Compound	Symmetry	Case	Method	Chemical isomer shift of Ru relative to ruthenium metal [mm/s]	Ru quadrupole interaction eQV_zz [mm/s]	zz component of the Ru electric-field-gradient tensor in its principal axis system [×10²¹ V/m²]	Asymmetry parameter of the electric field gradient at Ru
triclinic Mn2RuIr6 intermetallic	P-1	Mössbauer signal from 99Ru nuclei	r2SCAN meta-GGA	-0.17	-0.28	-3.58	0.32